| compound | space group | case | functional | remark | result |
|---|---|---|---|---|---|
| TiAl2CaO6 | #148 | - | PBEsol | - | mean atomic volume 11.7 Å3/atom |
| CdAgLaSb2 | #156 | at 3 GPa | HSE06 | - | computed smallest direct gap 1.099 eV |
| Sc6As2PSe3 | #12 | - | r2SCAN | - | lowest optical phonon frequency at Γ (imaginary shown as negative) 98.67 cm-1 |
| Al4SrBaS4Se4 | #21 | at 2 GPa | PBEsol | - | mean atomic volume 24.2 Å3/atom |
| TiGeO4 | #88 | - | DD-r²SCANH+SOC | - | computed E_gap 4.59 eV |
| ZnRhPtTi | #119 | on the lattice of TiPtNiZn | PBEsol | - | density of states N(E) averaged over approximately E_F ± 0.2 eV 0.405 states/eV per atom; average electron speed at the Fermi level 5.777 10⁵ m/s; isotropically averaged Drude plasma energy 5.439 eV; Drude ħω_p (c-axis component) 7.391 eV; ρ_0λ averaged over transport directions 10.43 10⁻¹⁶ Ω m²; ρ_0λ within the basal plane 19.38 10⁻¹⁶ Ω m² |
| AlInY2 | #38 | on the lattice of Y2InSn | PBEsol | - | ρ(300 K) 49.2 uOhm cm |
| Co2Lu | #141 | - | r2SCAN | - | magnetic moment per atom 0.73 Bohr magnetons per atom |
| Ti4CN2 | #119 | - | PET-MAD-S 1.6 (machine-learned potential) | - | ΔE_f -1.55 eV atom⁻¹ |
| CaO2 | #71 | -0.75% biaxial strain in the (100) plane | PBEsol | - | elastic strain energy 0.890 meV atom⁻¹; avg. in-plane stress (+ = tension) -1.222 GPa |
| InNi2Ta | #225 | - | PBEsol | without LO-TO splitting | top zone-centre optical mode 198 cm-1 |
| Tl2LaKI6 | #146 | - | revM06 | doubtful: it relaxed to a cell whose proportions differ from the given one's by over 8% | computed smallest direct gap 5.604 eV |